Calculated properties

We ran mBEEF on trigonal scandium(III) telluride [P-3m1] (remark: doubtful: it includes the strain energy of another functional's geometry) and found that its formation energy is -1.30 eV/atom.

When monoclinic Sc2Ti4O11 [C2/m] is calculated with PBEsol, the formation energy is -3.19 eV/atom.

When cubic LiCu3TiSe4 [P-43m] is calculated with PBEsol, the formation energy is -0.70 eV/atom.

We ran PBEsol on trigonal Ta2Mo2CN [P-3m1] and found that its formation energy is -0.46 eV/atom.

We ran PET-MAD-S 1.6 (machine-learned potential) on orthorhombic ordered ScZrSi1.5Ge0.5As2 [Fmm2] and found that its formation energy is -0.75 eV/atom.

We ran MACE-MPA-0+D3(BJ) (machine-learned potential) on TlInH2S2 [P-1] (remark: doubtful: it relaxed to a cell whose proportions differ from the given one's by over 8%) and found that its formation energy is -0.30 eV/atom.

We ran mBEEF on tetragonal BaZn2Ge2 [I4/mmm] and found that its formation energy is -0.39 eV/atom.

When triclinic In4Bi3SbS4 [P1] is calculated with r²SCAN+rVV10, the formation energy is -0.47 eV/atom.

We ran r2SCAN on monoclinic K2Te5 [C2/m] and found that its formation energy is -0.63 eV/atom.

When BaCuGa [P4/nmm] is calculated with PBEsol, the formation energy is -0.25 eV/atom.

We ran MS0 on trigonal In2AlNAs2 [P3m1] and found that its formation energy is -0.22 eV/atom.

When ScAsS3 [R3c] is calculated with PET-OMat-S (machine-learned potential), the formation energy is -0.96 eV/atom.

When WTaMoRu [P4mm] is calculated with HSE06 (remark: doubtful: it includes the strain energy of another functional's geometry), the formation energy is -0.18 eV/atom.

We ran r2SCAN on rhombohedral Ag8SeF6 [R-3] and found that its formation energy is -0.96 eV/atom.

When trigonal In5GaAs3P3 [P3m1] is calculated with PBEsol, the formation energy is -0.21 eV/atom.

We ran r2SCAN on tetragonal CuPtNiAl3 [P4mm] and found that its formation energy is -0.65 eV/atom.

When Cd3ZnO4 [P-43m] is calculated with HSE06, the formation energy is -1.13 eV/atom.

We ran r2SCAN on tetragonal MgBeSi2As4 [I-4] and found that its formation energy is -0.32 eV/atom.

We ran PBEsol on trigonal In4NAs2P [P3m1] and found that its formation energy is 0.01 eV/atom.

We ran AM05 on WRu3Co2 [P-6m2] and found that its formation energy is 0.17 eV/atom.

When trigonal ordered Cs0.5K0.5AgTe [P-3m1] is calculated with PBEsol, the formation energy is -0.62 eV/atom.

When trigonal HfTi2SiC4 [P3m1] is calculated with PBEsol, the formation energy is -0.16 eV/atom.

We ran PET-MAD-S 1.6 (machine-learned potential) on SrCa2PbTeSe3 [Pm] and found that its formation energy is -1.82 eV/atom.

When monoclinic InWN3 [P21/m] is calculated with r2SCAN, the formation energy is -0.20 eV/atom.

We ran PBEsol on LaNi2Ga5 [Immm] and found that its formation energy is -0.57 eV/atom.

When orthorhombic MgSn2S3 [Immm] is calculated with SCAN+rVV10, the formation energy is -0.80 eV/atom.

When tetragonal InBi2O4Br [P4/mmm] is calculated with MACE-MPA-0 (machine-learned potential), the formation energy is -1.47 eV/atom.

When orthorhombic HfTiNiSi3 [Amm2] is calculated with LDA, the formation energy is -0.58 eV/atom.

When tetragonal Pd5Ag [P4/mmm] is calculated with HSE06, the formation energy is -0.03 eV/atom.

We ran r²SCAN+SOC on tetragonal Y2AgAl7 [P-4m2] (remark: doubtful: it includes the strain energy of another functional's geometry) and found that its formation energy is -0.33 eV/atom.

We ran PBEsol on trigonal LuInW2O8 [P-3m1] and found that its formation energy is -2.31 eV/atom.

When ScAlSi [I4/mmm] is calculated with rVV10 (remark: doubtful: it includes the strain energy of another functional's geometry), the formation energy is -0.50 eV/atom.